Computed values

With rev-vdW-DF2, we obtain for the reaction NH$_{3}$* + F* → NH$_{2}$* + HF* on Al-terminated NiAl(100) (remark: a reactant or product has no intact minimum) a TS N···H distance (bond cleavage) of 1.67 Å, a r(H···F) of the newly forming bond in the transition structure of 0.98 Å, a magnitude of the TS imaginary frequency with the slab atoms held fixed of 156 cm⁻¹, a net adsorbate charge at the transition state from Bader analysis of -0.96 e and a zero-point energy correction to the forward activation energy of -0.07 eV.
With rev-vdW-DF2, we obtain for the reaction Hf(NH2)F4* → Hf(NH)F4* + H* on Hf/N-terminated HfN(100) a TS N···H distance (bond cleavage) of 1.44 Å, a magnitude of the TS imaginary frequency with the slab atoms held fixed of 1356 cm⁻¹, a net adsorbate charge at the transition state from Bader analysis of -1.06 e and a zero-point energy correction to the forward activation energy of -0.15 eV.
Calculations on the step NH$_{3}$* + I* → NH$_{2}$* + HI* on Mo(321) with a preadsorbed I coverage of 6.3 nm⁻² (1.11 nm² surface supercell) with rev-vdW-DF2 yield a TS N···H distance (bond cleavage) of 1.48 Å, a r(H···I) of the newly forming bond in the transition structure of 1.81 Å, a magnitude of the TS imaginary frequency with the slab atoms held fixed of 654 cm⁻¹, a net adsorbate charge at the transition state from Bader analysis of -0.56 e and a zero-point energy correction to the forward activation energy of -0.18 eV.
With rev-vdW-DF2, we obtain for the reaction CNH* → CN* + H* on Si/Ti-terminated Ti5Si3(0001) (remark: the program warned about an electronic state) a TS N···H distance (bond cleavage) of 1.22 Å, a magnitude of the TS imaginary frequency with the slab atoms held fixed of 796 cm⁻¹ and a net adsorbate charge at the transition state from Bader analysis of -2.24 e.
Calculations on the reaction HMe-amd* → Me-amd* + H* on Co(0001) (HMe-amd: N,N'-dimethylacetamidine, Me-amd: N,N'-dimethylacetamidinate) with rev-vdW-DF2 yield a TS N···H distance (bond cleavage) of 1.40 Å, a magnitude of the TS imaginary frequency with the slab atoms held fixed of 1154 cm⁻¹, a net adsorbate charge at the transition state from Bader analysis of -0.31 e and a zero-point energy correction to the forward activation energy of -0.19 eV.
With rev-vdW-DF2, we obtain for the rearrangement of adsorbed Ta(CH$_{3}$O)$_{5}$(NH$_{3}$) to adsorbed Ta(CH$_{3}$OH)(CH$_{3}$O)$_{4}$(NH$_{2}$) on the N-terminated (10-11) surface of ε-TaN (remark: the barrier may be too low, as DFT didn't follow the whole path; a much lower path may exist) a TS N···H distance (bond cleavage) of 1.52 Å, a r(O···H) of the newly forming bond in the transition structure of 1.08 Å, a magnitude of the TS imaginary frequency with the slab atoms held fixed of 336 cm⁻¹, a net adsorbate charge at the transition state from Bader analysis of -0.33 e and a zero-point energy correction to the forward activation energy of -0.15 eV.